Calculated properties

## hydroxylated β-Ga2O3(010), with 5.8 terminal OH and 5.8 bridging OH per nm², reaction OH* + N2H4 → NHNH2* + H2O (surface group's replacement), 1.37 nm² cell
transition-state theory on HSE06-D3(BJ)//r2SCAN+rVV10 results
remark: not checked against measurements; the barrier may be largely the molecule's release from another site; the products lie above the transition state
log10 r (r in s⁻¹ per free site), from the gas phase at 1 Torr and 300 °C: 3.3
log10 r (r in s⁻¹ per free site), from the gas phase at 1 Torr and 400 °C: 3.0
log k (base 10, s⁻¹) referenced to the adsorbed state, T = 100 °C: -0.7
log k (base 10, s⁻¹) referenced to the adsorbed state, T = 200 °C: 2.1
log k (base 10, s⁻¹) referenced to the adsorbed state, T = 300 °C: 3.9
log k (base 10, s⁻¹) referenced to the adsorbed state, T = 400 °C: 5.2

## Si(111), with one OH on each top Si atom, etch step (*Si)3Si(OH) + HCl(g) → (*Si)2SiCl(OH) + *SiH (HCl breaking the Si-Si back bond), 1.15 nm² cell
transition-state theory on HSE06-D3(BJ)//r2SCAN+rVV10 results
remark: r2SCAN+rVV10 missed its lab check on barriers; a higher saddle may lie on the way; a lower path may exist; the saddle covers only a later part of the step
log₁₀ of the barrier-crossing rate (s⁻¹ per free site) from the gas phase at 25 °C and 1 Torr: -15.1
log₁₀ of the barrier-crossing rate (s⁻¹ per free site) from the gas phase at 250 °C and 1 Torr: -7.6
log₁₀ of the barrier-crossing rate (s⁻¹ per free site) from the gas phase at 600 °C and 1 Torr: -3.4
decadic logarithm of the barrier-crossing rate constant in s⁻¹ from the adsorbed state at 25 °C: -13.3
decadic logarithm of the barrier-crossing rate constant in s⁻¹ from the adsorbed state at 250 °C: -1.9
decadic logarithm of the barrier-crossing rate constant in s⁻¹ from the adsorbed state at 600 °C: 4.2

## Ge(110), with one H on each top Ge atom, etch step (*Ge)(*GeH)2GeF + HF(g) → (*GeH)2GeF2 + *GeH (HF breaking the Ge-Ge back bond), 1.36 nm² cell
transition-state theory on RPBE//r2SCAN+rVV10 results
remark: r2SCAN+rVV10 missed its lab check on barriers
log₁₀ of the barrier-crossing rate (s⁻¹ per free site) from the gas phase at 25 °C and 1 Torr: -22.8
log₁₀ of the barrier-crossing rate (s⁻¹ per free site) from the gas phase at 250 °C and 1 Torr: -11.6
log₁₀ of the barrier-crossing rate (s⁻¹ per free site) from the gas phase at 600 °C and 1 Torr: -5.6
decadic logarithm of the barrier-crossing rate constant in s⁻¹ from the adsorbed state at 25 °C: -15.5

## otherwise H-covered 4H-SiC(11-20), reaction SiCl2(g) + CH3* → CH2(SiHCl2)* (insertion in a surface bond) at a surface Si atom, a neighbouring C bears H, 1.07 nm² cell
transition-state theory on HSE06-D3(BJ)//r2SCAN+rVV10 with a CCSD(T) cluster correction results
remark: not checked against measurements; a higher saddle may lie on the way
log10 of the barrier-crossing rate in s⁻¹ per vacant site from the gas phase at 1100 °C and 1 Torr: -4.0
log10 of the barrier-crossing rate in s⁻¹ per vacant site from the gas phase at 1350 °C and 1 Torr: -3.0
log10 of the barrier-crossing rate in s⁻¹ per vacant site from the gas phase at 1600 °C and 1 Torr: -2.3
decadic logarithm of the unimolecular rate constant (s⁻¹) for reaction of the adsorbed complex at 1100 °C: 4.8
decadic logarithm of the unimolecular rate constant (s⁻¹) for reaction of the adsorbed complex at 1350 °C: 6.0
decadic logarithm of the unimolecular rate constant (s⁻¹) for reaction of the adsorbed complex at 1600 °C: 6.9

## hydroxylated Al₂O₃(0001) of the α phase, with 15.3 bridging OH groups per nm², reaction O-AlMeCl* + H2O2 → O-AlCl(OMe)* + H2O (oxidant's insertion; following O-H* + AlMe2Cl → O-AlMeCl* + CH4; the grafted Al is bonded to one O and two OH of the surface), A_cell = 1.37 nm²
transition-state theory on RPBE//r2SCAN+rVV10 results
remark: not checked against measurements; a structure isn't fully relaxed
log10 of the barrier-crossing rate in s⁻¹ per vacant site from the gas phase at 100 °C and 1 Torr: -5.4
log10 of the barrier-crossing rate in s⁻¹ per vacant site from the gas phase at 200 °C and 1 Torr: -4.1
log10 of the barrier-crossing rate in s⁻¹ per vacant site from the gas phase at 300 °C and 1 Torr: -3.3
log10 of the barrier-crossing rate in s⁻¹ per vacant site from the gas phase at 400 °C and 1 Torr: -2.7

## silanol-terminated SiO₂(101) in the α-cristobalite structure, α_OH = 4.9 OH/nm² (single silanols only), reaction O-Mn(EtCp)* + N2H4 → O-Mn(NHNH2)* + EtCpH (co-reactant's ligand exchange; following O-H* + Mn(EtCp)2 → O-Mn(EtCp)* + EtCpH; the grafted Mn is bonded to one O and one OH of the surface), in-plane supercell area 1.63 nm²
transition-state theory on RPBE//r2SCAN+rVV10 results
remark: r2SCAN+rVV10 missed its lab check on barriers
log10 r (r in s⁻¹ per free site), from the gas phase at 1 Torr and 100 °C: -6.3
log10 r (r in s⁻¹ per free site), from the gas phase at 1 Torr and 200 °C: -4.8
log10 r (r in s⁻¹ per free site), from the gas phase at 1 Torr and 300 °C: -3.9
log10 r (r in s⁻¹ per free site), from the gas phase at 1 Torr and 400 °C: -3.2
log k (base 10, s⁻¹) referenced to the adsorbed state, T = 100 °C: 1.6
log k (base 10, s⁻¹) referenced to the adsorbed state, T = 200 °C: 3.8

## Si₀.₅Ge₀.₅(100)-(2×1), with one Cl on each dimer atom, etch step (*Si)GeCl3 + Cl(g) → *Si• + GeCl4(g) (Cl• breaking the last Ge-Si back bond, from the Ge side; once the site has reacted with 2 Cl2), Ge site with initial d(Ge–Cl) = 2.17, 2.17, 2.17 Å and d(Ge–Si) = 2.52 Å, 1.22 nm² supercell
transition-state theory on RPBE//r2SCAN+rVV10 results
remark: r2SCAN+rVV10 missed its lab check on barriers; includes the strain of a crowded layer; one random arrangement of the alloy; semilocal DFT tends to lower or remove radicals' barriers; without the halogen atom's spin-orbit coupling
log10 r (r in s⁻¹ per free site) from the gas phase at 1 Torr, 25 °C: -0.9
log10 r (r in s⁻¹ per free site) from the gas phase at 1 Torr, 250 °C: 1.3
log10 r (r in s⁻¹ per free site) from the gas phase at 1 Torr, 600 °C: 2.5

## single-layer WSe₂, etch step O3(g) → O (on 1 Se) + O2 (near the surface, with no covalent bond to it) (O3 breaking its O-O bond), 1.51 nm² slab cell
transition-state theory on HSE06-D3(BJ)//r2SCAN+rVV10 results
remark: not checked against measurements; a spin crossing wasn't calculated
log10 r (r in s⁻¹ per free site) from the gas phase at 1 Torr, 25 °C: -9.8
log10 r (r in s⁻¹ per free site) from the gas phase at 1 Torr, 250 °C: -4.3
log10 r (r in s⁻¹ per free site) from the gas phase at 1 Torr, 600 °C: -1.1

## clean GaAs(001) with the c(4×4)β reconstruction, reaction CCl4(g) → CCl3* + Cl* (dissociative adsorption) at the two atoms of one dimer (bare As and bare As), middle dimer in its block, cell area 1.28 nm²
transition-state theory on HSE06-D3(BJ)//r2SCAN+rVV10 results
remark: r2SCAN+rVV10 missed its lab check on barriers; its electronic state is in doubt; the path was followed in a higher electronic state; the saddle may be that of another motion
log10 r (r in s⁻¹ per free site), from the gas phase at 1 Torr and 400 °C: -4.5
log10 r (r in s⁻¹ per free site), from the gas phase at 1 Torr and 550 °C: -3.1
log10 r (r in s⁻¹ per free site), from the gas phase at 1 Torr and 700 °C: -2.0
log k (base 10, s⁻¹) referenced to the adsorbed state, T = 400 °C: 2.3
log k (base 10, s⁻¹) referenced to the adsorbed state, T = 550 °C: 4.3
log k (base 10, s⁻¹) referenced to the adsorbed state, T = 700 °C: 5.7

## β-Si₃N₄(0001) (NH₂: 6.0/nm², NH: 6.0/nm²), reaction N-SiH(NMe2)2* + N → N-Si(NMe2)2* + NH (hydrogen abstraction by a radical; following N-H* + SiH(NMe2)3 → N-SiH(NMe2)2* + HNMe2; the grafted Si is bonded to one NH of the surface), A_cell = 1.50 nm²
transition-state theory on r2SCAN+rVV10 results
remark: not checked against measurements; the products lie above the transition state
log10 of the barrier-crossing rate in s⁻¹ per vacant site from the gas phase at 100 °C and 1 Torr: 1.8
log10 of the barrier-crossing rate in s⁻¹ per vacant site from the gas phase at 200 °C and 1 Torr: 2.5
log10 of the barrier-crossing rate in s⁻¹ per vacant site from the gas phase at 300 °C and 1 Torr: 3.0
log10 of the barrier-crossing rate in s⁻¹ per vacant site from the gas phase at 400 °C and 1 Torr: 3.3
decadic logarithm of the unimolecular rate constant (s⁻¹) for reaction of the adsorbed complex at 100 °C: 7.8

## bare ZnS(110) of the F4̄3m zinc-blende polymorph, etch step CH3F(g) → CH3 (on 1 S) + F (on 1 Zn) (CH3F breaking its C-F bond), 1.22 nm² slab cell
transition-state theory on RPBE//r2SCAN+rVV10 results
remark: not checked against measurements
log10 r (r in s⁻¹ per free site) from the gas phase at 1 Torr, 25 °C: -21.4
log10 r (r in s⁻¹ per free site) from the gas phase at 1 Torr, 250 °C: -11.4
log10 r (r in s⁻¹ per free site) from the gas phase at 1 Torr, 600 °C: -5.9

## InF₃ (011̄2), ligand transfer F* + SiCl3(CH3) → Cl* + SiFCl2(CH3), which hands Cl to a top In atom (originally bonded to 6 F), 1.17 nm² slab cell
transition-state theory on ωB97M-V//r2SCAN+rVV10 results
remark: r2SCAN+rVV10 missed its lab check on barriers
log10 r (r in s⁻¹ per free site) from the gas phase at 1 Torr, 150 °C: 2.7
log10 r (r in s⁻¹ per free site) from the gas phase at 1 Torr, 250 °C: 2.4
log10 r (r in s⁻¹ per free site) from the gas phase at 1 Torr, 350 °C: 2.2
common logarithm of the elementary-step rate constant in s⁻¹ at 150 °C, referenced to the adsorbed state: 8.8
common logarithm of the elementary-step rate constant in s⁻¹ at 250 °C, referenced to the adsorbed state: 9.6
common logarithm of the elementary-step rate constant in s⁻¹ at 350 °C, referenced to the adsorbed state: 10.1

## fluorinated anatase TiO2(101), with 5.2 terminal F and 5.2 bridging F per nm², etch step *TiF2 + HF(g) → *TiF2-F + H (on 1 O) (HF splitting its H-F bond), 1.16 nm² cell
transition-state theory on HSE06-D3(BJ)//r2SCAN+rVV10 results
remark: not checked against measurements
log₁₀ of the barrier-crossing rate (s⁻¹ per free site) from the gas phase at 25 °C and 1 Torr: -16.8
log₁₀ of the barrier-crossing rate (s⁻¹ per free site) from the gas phase at 250 °C and 1 Torr: -8.7
log₁₀ of the barrier-crossing rate (s⁻¹ per free site) from the gas phase at 600 °C and 1 Torr: -4.3
decadic logarithm of the barrier-crossing rate constant in s⁻¹ from the adsorbed state at 25 °C: -10.1
decadic logarithm of the barrier-crossing rate constant in s⁻¹ from the adsorbed state at 250 °C: -0.9

## hydroxylated hexagonal La₂O₃(0001) at a coverage of 10.0 OH per nm², reaction O-TiCl3* + H2O → O-TiCl2(OH)* + HCl (co-reactant's ligand exchange; following O-H* + TiCl4 → O-TiCl3* + HCl; the grafted Ti is bonded to one O and two OH of the surface), in-plane supercell area 1.20 nm²
transition-state theory on HSE06-D3(BJ)//r2SCAN+rVV10 results
remark: r2SCAN+rVV10 missed its lab check on barriers; the barrier may be largely the molecule's release from another site; the products lie above the transition state
log10 r (r in s⁻¹ per free site), from the gas phase at 1 Torr and 200 °C: 2.8
log10 r (r in s⁻¹ per free site), from the gas phase at 1 Torr and 300 °C: 2.8
log10 r (r in s⁻¹ per free site), from the gas phase at 1 Torr and 400 °C: 2.9
log k (base 10, s⁻¹) referenced to the adsorbed state, T = 100 °C: 1.3
log k (base 10, s⁻¹) referenced to the adsorbed state, T = 200 °C: 4.0
log k (base 10, s⁻¹) referenced to the adsorbed state, T = 300 °C: 5.7

## CuCl(110), ligand transfer Cl* + SiI(CH3)3 → I* + SiCl(CH3)3, which hands I to a top Cu atom (originally bonded to 3 Cl), 1.60 nm² cell
transition-state theory on ωB97M-V//r2SCAN+rVV10 results
remark: r2SCAN+rVV10 missed its lab check on barriers; the whole slab distorted, so it may not be the real surface
log10 r (r in s⁻¹ per free site) from the gas phase at 1 Torr, 150 °C: -6.0
log10 r (r in s⁻¹ per free site) from the gas phase at 1 Torr, 250 °C: -4.8
log10 r (r in s⁻¹ per free site) from the gas phase at 1 Torr, 350 °C: -4.0
common logarithm of the elementary-step rate constant in s⁻¹ at 150 °C, referenced to the adsorbed state: -2.2
common logarithm of the elementary-step rate constant in s⁻¹ at 250 °C, referenced to the adsorbed state: 0.5
common logarithm of the elementary-step rate constant in s⁻¹ at 350 °C, referenced to the adsorbed state: 2.3

## hydroxylated m-ZrO₂(1̄11) surface with 4.5 nm⁻² of bridging OH, reaction O-Zr(NEt2)3* + H2O → O-Zr(NEt2)2(OH)* + HNEt2 (co-reactant's ligand exchange; following O-H* + Zr(NEt2)4 → O-Zr(NEt2)3* + HNEt2; the grafted Zr is bonded to two O of the surface), A_cell = 1.33 nm²
transition-state theory on r2SCAN+rVV10 results
remark: this method missed its lab check on barriers; the barrier may be largely the molecule's release from another site
log10 of the barrier-crossing rate in s⁻¹ per vacant site from the gas phase at 300 °C and 1 Torr: 1.9
log10 of the barrier-crossing rate in s⁻¹ per vacant site from the gas phase at 400 °C and 1 Torr: 2.0
decadic logarithm of the unimolecular rate constant (s⁻¹) for reaction of the adsorbed complex at 100 °C: -3.3
decadic logarithm of the unimolecular rate constant (s⁻¹) for reaction of the adsorbed complex at 200 °C: 0.2
decadic logarithm of the unimolecular rate constant (s⁻¹) for reaction of the adsorbed complex at 300 °C: 2.4
decadic logarithm of the unimolecular rate constant (s⁻¹) for reaction of the adsorbed complex at 400 °C: 4.0

## clean GaN(10-10), reaction Ga(CH3)3(g) → Ga(CH3)2* + CH3* (dissociative adsorption; Ga(CH3)2 goes to the N atom and CH3 to the B atom) at two bonded surface atoms (bare B and bare N), 1.32 nm² cell
transition-state theory on r2SCAN+rVV10 results
remark: this method missed its lab check on barriers
log10 r (r in s⁻¹ per free site), from the gas phase at 1 Torr and 700 °C: 1.4
log10 r (r in s⁻¹ per free site), from the gas phase at 1 Torr and 900 °C: 1.0
log10 r (r in s⁻¹ per free site), from the gas phase at 1 Torr and 1100 °C: 0.8
log k (base 10, s⁻¹) referenced to the adsorbed state, T = 700 °C: 7.8
log k (base 10, s⁻¹) referenced to the adsorbed state, T = 900 °C: 8.6
log k (base 10, s⁻¹) referenced to the adsorbed state, T = 1100 °C: 9.1

## hydroxylated cubic bixbyite In₂O₃(111) with 3.4 bridging OH groups per nm², reaction O-SnMe(NMe2)2* + H2O → O-SnMe(NMe2)(OH)* + HNMe2 (co-reactant's ligand exchange; following O-H* + SnMe(NMe2)3 → O-SnMe(NMe2)2* + HNMe2; the grafted Sn is bonded to one O of the surface), in-plane supercell area 1.78 nm²
transition-state theory on RPBE//r2SCAN+rVV10 results
remark: r2SCAN+rVV10 missed its lab check on barriers; the barrier may be largely the molecule's release from another site
log10 r (r in s⁻¹ per free site), from the gas phase at 1 Torr and 100 °C: -3.8
log10 r (r in s⁻¹ per free site), from the gas phase at 1 Torr and 200 °C: -2.7
log10 r (r in s⁻¹ per free site), from the gas phase at 1 Torr and 300 °C: -2.0
log10 r (r in s⁻¹ per free site), from the gas phase at 1 Torr and 400 °C: -1.5
log k (base 10, s⁻¹) referenced to the adsorbed state, T = 100 °C: 5.6

## NH₂/OH/NH-terminated a-Si₂N₂O (1.7, 3.4 and 3.4 groups/nm², respectively), etch step (*NH)(*O)SiF2 + HF(g) → (*NH)SiF3 + *OH (HF breaking the Si-O back bond, with a neighbouring group of the surface as the proton's relay; once the site has reacted with 1 HF), reacting Si with initial Si–F 1.58, 1.60 Å, Si–O 1.62 Å and Si–N 1.68 Å, 1.62 Å bond cleaved, 1.18 nm² supercell
transition-state theory on HSE06-D3(BJ)//r2SCAN+rVV10 results
remark: r2SCAN+rVV10 missed its lab check on barriers; a higher saddle may lie on the way; its edge-sharing tetrahedra may be unusually reactive; one patch of a glass that a learned potential made; one site of one small amorphous model; the surface is metastable, as it has a lower form
log₁₀ of the barrier-crossing rate (s⁻¹ per free site) from the gas phase at 250 °C and 1 Torr: -0.6
log₁₀ of the barrier-crossing rate (s⁻¹ per free site) from the gas phase at 600 °C and 1 Torr: 0.3
decadic logarithm of the barrier-crossing rate constant in s⁻¹ from the adsorbed state at 25 °C: -8.1
decadic logarithm of the barrier-crossing rate constant in s⁻¹ from the adsorbed state at 250 °C: 0.6
decadic logarithm of the barrier-crossing rate constant in s⁻¹ from the adsorbed state at 600 °C: 5.2

## C(100)-(2×1):H diamond, singly H-terminated dimer atoms, etch step (*C)CH3 + H(g) → *C• + CH4(g) (H• breaking the last C-C back bond; once the site has reacted with 2 H2), 1.01 nm² slab cell
transition-state theory on ωB97M-V//r2SCAN+rVV10 with a CCSD(T) cluster correction results
remark: this method missed its lab check on barriers; semilocal DFT tends to lower or remove radicals' barriers
log10 r (r in s⁻¹ per free site) from the gas phase at 1 Torr, 25 °C: -4.8
log10 r (r in s⁻¹ per free site) from the gas phase at 1 Torr, 250 °C: -0.3
log10 r (r in s⁻¹ per free site) from the gas phase at 1 Torr, 600 °C: 2.1

## clean (110) face of AlSb, reaction H2O(g) → OH* + H* (dissociative adsorption; OH goes to the Al atom and H to the Sb atom) at two bonded surface atoms (bare Al and bare Sb), in-plane supercell area 1.61 nm²
transition-state theory on rev-vdW-DF2//r2SCAN+rVV10 results
remark: r2SCAN+rVV10 missed its lab check on barriers
log10 r (r in s⁻¹ per free site), from the gas phase at 1 Torr and 400 °C: 3.6
log10 r (r in s⁻¹ per free site), from the gas phase at 1 Torr and 550 °C: 3.4
log10 r (r in s⁻¹ per free site), from the gas phase at 1 Torr and 700 °C: 3.4
log k (base 10, s⁻¹) referenced to the adsorbed state, T = 400 °C: 6.7
log k (base 10, s⁻¹) referenced to the adsorbed state, T = 550 °C: 7.9
log k (base 10, s⁻¹) referenced to the adsorbed state, T = 700 °C: 8.7

## clean cation-polar (A) InP(111)-2×2 surface, reaction CBr4(g) → CBr3* + Br* (dissociative adsorption; CBr3 goes to the P atom and Br to the In atom) at two bonded surface atoms (bare In and bare P), in-plane supercell area 1.80 nm²
transition-state theory on rev-vdW-DF2//r2SCAN+rVV10 results
remark: r2SCAN+rVV10 missed its lab check on barriers; a spin crossing wasn't calculated
log10 r (r in s⁻¹ per free site), from the gas phase at 1 Torr and 400 °C: 3.0
log10 r (r in s⁻¹ per free site), from the gas phase at 1 Torr and 550 °C: 2.8
log10 r (r in s⁻¹ per free site), from the gas phase at 1 Torr and 700 °C: 2.8
log k (base 10, s⁻¹) referenced to the adsorbed state, T = 400 °C: 11.2
log k (base 10, s⁻¹) referenced to the adsorbed state, T = 550 °C: 11.6
log k (base 10, s⁻¹) referenced to the adsorbed state, T = 700 °C: 11.8

## GaN(0001̄):H, reaction GaCl(g) + H* → GaHCl* (insertion in a surface bond) at a surface N atom, 3/4 ML H, 1.05 nm² supercell
transition-state theory on RPBE//r2SCAN+rVV10 results
remark: not checked against measurements
log10 r (r in s⁻¹ per free site), from the gas phase at 1 Torr and 700 °C: -2.8
log10 r (r in s⁻¹ per free site), from the gas phase at 1 Torr and 900 °C: -1.8
log10 r (r in s⁻¹ per free site), from the gas phase at 1 Torr and 1100 °C: -1.1
log k (base 10, s⁻¹) referenced to the adsorbed state, T = 700 °C: 4.5
log k (base 10, s⁻¹) referenced to the adsorbed state, T = 900 °C: 5.9
log k (base 10, s⁻¹) referenced to the adsorbed state, T = 1100 °C: 7.0

## Cl-covered Ge(001)-2×1, reaction P(SiH3)3(g) + Cl* → P(SiH3)2* + SiH3Cl(g) (exchange with a surface group; the two bonds swap partners) at a surface Sn atom next to Ge, 2.56 nm² cell
transition-state theory on ωB97M-V//r2SCAN+rVV10 with a CCSD(T) cluster correction results
remark: not checked against measurements
log10 r (r in s⁻¹ per free site), from the gas phase at 1 Torr and 300 °C: -2.3
log10 r (r in s⁻¹ per free site), from the gas phase at 1 Torr and 400 °C: -2.0
log10 r (r in s⁻¹ per free site), from the gas phase at 1 Torr and 500 °C: -1.9
log k (base 10, s⁻¹) referenced to the adsorbed state, T = 300 °C: 5.9
log k (base 10, s⁻¹) referenced to the adsorbed state, T = 400 °C: 6.9
log k (base 10, s⁻¹) referenced to the adsorbed state, T = 500 °C: 7.6

## amorphous AlOF, ligand transfer F* + SiCl3(CH3) → Cl* + SiFCl2(CH3), which hands Cl to a top Al atom (originally bonded to 4 F and 2 O), 1.39 nm² cell
transition-state theory on r2SCAN+rVV10 results
remark: this method missed its lab check on barriers; one site of one small amorphous model; the barrier may be largely the molecule's release from another site; the starting site has a lower form
log10 r (r in s⁻¹ per free site) from the gas phase at 1 Torr, 150 °C: -5.6
log10 r (r in s⁻¹ per free site) from the gas phase at 1 Torr, 250 °C: -4.4
log10 r (r in s⁻¹ per free site) from the gas phase at 1 Torr, 350 °C: -3.6
common logarithm of the elementary-step rate constant in s⁻¹ at 150 °C, referenced to the adsorbed state: -0.9
common logarithm of the elementary-step rate constant in s⁻¹ at 250 °C, referenced to the adsorbed state: 1.6
common logarithm of the elementary-step rate constant in s⁻¹ at 350 °C, referenced to the adsorbed state: 3.3

## alpha-AlF₃(112̄0), ligand transfer F* + SiHCl(CH3)2 → Cl* + SiHF(CH3)2, which hands Cl to a top Al atom (originally bonded to 5 F), 1.39 nm² slab cell
transition-state theory on RPBE//r2SCAN+rVV10 results
remark: r2SCAN+rVV10 missed its lab check on barriers; a lower path may exist
log10 r (r in s⁻¹ per free site) from the gas phase at 1 Torr, 150 °C: -9.3
log10 r (r in s⁻¹ per free site) from the gas phase at 1 Torr, 250 °C: -7.6
log10 r (r in s⁻¹ per free site) from the gas phase at 1 Torr, 350 °C: -6.3

## clean AlN(0001) (2×2) Al-adatom surface, reaction Si2H6(g) → SiH3* + SiH3* (dissociative adsorption; SiH3 goes to the Al adatom and SiH3 to the Al rest atom) at an adatom and the nearest rest atom (bare Al and bare Al), A_cell = 1.00 nm²
transition-state theory on rev-vdW-DF2//r2SCAN+rVV10 results
remark: r2SCAN+rVV10 missed its lab check on barriers; one fragment hasn't reached its own site; the saddle may be that of another motion
log10 of the barrier-crossing rate in s⁻¹ per vacant site from the gas phase at 1100 °C and 1 Torr: 3.8
log10 of the barrier-crossing rate in s⁻¹ per vacant site from the gas phase at 1350 °C and 1 Torr: 3.5
log10 of the barrier-crossing rate in s⁻¹ per vacant site from the gas phase at 1600 °C and 1 Torr: 3.3
decadic logarithm of the unimolecular rate constant (s⁻¹) for reaction of the adsorbed complex at 1100 °C: 11.9
decadic logarithm of the unimolecular rate constant (s⁻¹) for reaction of the adsorbed complex at 1350 °C: 12.0
decadic logarithm of the unimolecular rate constant (s⁻¹) for reaction of the adsorbed complex at 1600 °C: 12.1